Sr₃NbFe₂O₉ in P3̄m1, neutral missing Sr atom (v_Sr) (site 2 of 2), 45-atom host supercell by DFT (r2SCAN) -> density of states within about 0.4 eV of the Fermi level 0.091 states/eV per atom, spin polarisation near the Fermi level 43.39 %, net spin moment of the cell 25 μB, largest spin moment on one atom 3.651 μB